Within r²SCAN and r²SCAN+rVV10, monoclinic Al(OH)2Br·2H2O in No. 15 is found to have an εs of 4.9.
tetragonal BaMnBiF in No. 129 was studied in r²SCAN+rVV10 and PBEsol+U, where its εs equals 14.3.
monoclinic Cu5MnF12 in No. 12 was studied in PBEsol+U, where its εs equals 7.0.
Within r²SCAN and r²SCAN+rVV10, orthorhombic K7TaAs4 in No. 31 is found to have an εs of 10.4.
matlockite-type barium chloride fluoride in No. 129 was studied in r2SCAN, where its εs equals 8.3.
monoclinic Ru2SbAs3 in No. 6 was studied in r2SCAN, where its εs equals 34.0.
monoclinic SrPuO4 in No. 12 was studied in r²SCAN and HSE06, where its εs equals 14.5.
monoclinic Ca(N2H4)2(BH4)2 in No. 12 was studied in r²SCAN and r²SCAN+rVV10, where its εs equals 5.3.